1. Mg-doped tetragonal (P42/nmc) ZrO2 with Mg on 3.12% of cation sites and compensating vacancies on 1.56% of O sites, Zr31MgO63 SQS supercell, one configuration, matched to the polar phase's (111) plane at +1% biaxial strain, own lowest-energy orientation: DFT (PBEsol) (remark: not checked against measurements) pseudocubic lattice parameter, shortest axis 5.088 Å, second-longest pseudocubic lattice parameter 5.088 Å, max(apc, bpc, cpc) 5.192 Å